DFT results

formula	symmetry	method	volume [Å³/atom]
cubic ordered Cd0.75Zn0.25O	P-43m	HSEsol	14.6
orthorhombic Sc2Zn	Cmcm	r²SCAN	20.5